clean Si(100)-p(2×2) with buckled dimers, surface Si atom (bonded to 3 Si, and to N of the adsorbate; 0.4 Å below the adsorbate-free surface's top heavy atom) beside reacted SiH(NMe2)3 (split into C4H13N2Si (on Si) and C2H6N (on Si)), θ = 0.85 nm⁻²; HSE06 ΔSCF on r2SCAN+rVV10 geometries (remark: its lab check passed, but had no case like this; other products may be lower); E_B(Si 2p3/2) (adsorbate-free surface E_vac = 0, calibrated to one experimental line) 105.10 eV; silicon 2p3/2 core-electron binding energy shift (ΔCEBE) from the same level in the substrate 0.80 eV
CH₃-functionalized a-SiO₂ with 4.1 Si-CH₃ sites per nm², surface Si atom (bonded to 2 O and C, and to O of the adsorbate; 1.8 Å below the adsorbate-free surface's top heavy atom) beside reacted atomic O (turned into CH3O (with CH3 from the slab, on Si)), θ = 0.69 nm⁻²; r2SCAN ΔSCF on r2SCAN+rVV10 geometries (remark: its lab check passed, but had no case like this; one small patch, and a learned potential made the glass; other products may be lower); E_B(Si 2p3/2) (adsorbate-free surface E_vac = 0, calibrated to one experimental line) 107.09 eV; silicon 2p3/2 core-electron binding energy shift (ΔCEBE) from the same level in the substrate -1.00 eV; initial-state part of BE(Si 2p3/2) − BE(substrate Si 2p3/2) -0.95 eV; screening component of the substrate-referenced silicon 2p3/2 binding-energy shift -0.05 eV
clean (010)-oriented NiSi surface (Pnma convention, b shorter than a and c), surface Si atom (bonded to 4 Ni and Si, and to Zn of the adsorbate; 0.1 Å above the adsorbate-free surface's top heavy atom; one of 2 alike) beside intact adsorbed ZnMe2, θ = 0.89 nm⁻²; PBEsol ΔSCF on r2SCAN+rVV10 geometries (remark: its lab check passed, but had no case like this; the thin slab distorts; the surface is metastable, as it has a lower form; at best metastable, as a reacted form is lower); binding energy E_b of the silicon 2p3/2 level with respect to the Fermi energy after calibration to one experimental line 99.23 eV; silicon 2p3/2 core-electron binding energy shift (ΔCEBE) from the same level in the substrate -0.53 eV
uncovered (111) face of CoSi₂ with a terminal silicon–cobalt–silicon trilayer, surface Si atom (bonded to 3 Co and 3 Si, and to O of the adsorbate; 0.1 Å below the adsorbate-free surface's top heavy atom) beside intact adsorbed acetic acid, θ = 0.91 nm⁻²; r2SCAN ΔSCF on r2SCAN+rVV10 geometries (remark: its lab check passed, but had no case like this; at best metastable, as a reacted form is lower); binding energy E_b of the silicon 2p3/2 level with respect to the Fermi energy after calibration to one experimental line 99.73 eV; silicon 2p3/2 core-electron binding energy shift (ΔCEBE) from the same level in the substrate 0.34 eV; initial-state part of BE(Si 2p3/2) − BE(substrate Si 2p3/2) 0.33 eV; screening component of the substrate-referenced silicon 2p3/2 binding-energy shift 0.01 eV